Calculated properties

ReNiB (space group Pnma, #62)
functional: r2SCAN, with independent particles
Im(ñ) of the film at 365 nm: 2.33
Re(ñ) of the film at 365 nm: 2.71

Bi₂₅FeO₃₉ (space group P1, #1)
functional: r2SCAN+U with the gap of HSE06, with independent particles
Im(ñ) of the film at 365 nm: 0.00
Re(ñ) of the film at 365 nm: 2.75